Crystal & Space group & Case & Method & Result \\
\hline
La$_{2}$PtGa & P2$_{1}$/m, #11 & - & r2SCAN+SOC & N(E) within ~0.2 eV of E$_{F}$ 0.800 states/eV per atom \\
Ti$_{2}$CrZn & P4/mmm, #123 & - & HSE06 & N(E) within ~0.2 eV of E$_{F}$ 0.644 states/eV per atom; average v$_{F}$ 3.391 10⁵ m/s \\
Y$_{3}$ScAl$_{4}$ & P4/mmm, #123 & (1 1 0) surface plane, film thickness 12.4 Å & r2SCAN+D3(BJ)-ATM & N(E) within ~0.2 eV of E$_{F}$ 0.492 states/eV per atom \\
VCo$_{3}$Ga$_{2}$ & P4/mmm, #123 & - & LDA & N(E) within ~0.2 eV of E$_{F}$ 0.737 states/eV per atom \\
Ti4Ag3 & I4/mmm & (110) surface, 8.1 Å film & r2SCAN+rVV10 & N(E) within ~0.2 eV of E$_{F}$ 1.250 states/eV per atom \\
NiTeS & P3m1, #156 & isolated sheet, 1-layer & HSE06+D3(BJ) & N(E) within ~0.2 eV of E$_{F}$ 0.321 states/eV per atom \\
FeTi$_{2}$Si$_{2}$ & P4/mbm, #127 & - & r2SCAN+rVV10 & N(E) within ~0.2 eV of E$_{F}$ 0.439 states/eV per atom; spin polarization around the Fermi energy -19.14 %; maximum atom-resolved spin moment 2.275 μB \\
Y4AgAl3 & - & (110) film, about 10 Å thick, with Cd for the outermost Al & r2SCAN & N(E) within ~0.2 eV of E$_{F}$ 0.811 states/eV per atom \\